{"formula": "isolated W adatom at a close-packed step edge of Cu(100)", "xc": "RPBE", "remark": "the same calculation in r2SCAN+rVV10 missed its lab check on barriers; the adatom is metastable, as it's lower once it enters or rearranges the surface; functionals disagree on its spin", "hopping barrier on the upper terrace [eV]": 0.437, "hopping barrier along the step's foot [eV]": 0.405, "barrier for descending the step by a hop, from its upper edge [eV]": 1.051, "Ehrlich-Schwoebel barrier by a hop (descent saddle less terrace saddle) [eV]": 0.684, "barrier for descending the step by exchange, from its upper edge [eV]": 0.292, "Ehrlich-Schwoebel barrier by exchange (descent saddle less terrace saddle) [eV]": -0.075}
{"formula": "Ir/Ir(111), single adatom at a B-type step with alternating Ir and Ta edge atoms", "xc": "RPBE", "remark": "the same calculation in r2SCAN+rVV10 missed its lab check on barriers; the added element's arrangement is assumed", "hopping barrier on the upper terrace [eV]": 0.459, "hopping barrier along the step's foot [eV]": 0.996, "barrier for descending the step by a hop, from its upper edge [eV]": 0.428, "Ehrlich-Schwoebel barrier by a hop (descent saddle less terrace saddle) [eV]": -0.674, "barrier for descending the step by exchange, from its upper edge [eV]": 0.550, "Ehrlich-Schwoebel barrier by exchange (descent saddle less terrace saddle) [eV]": -0.552}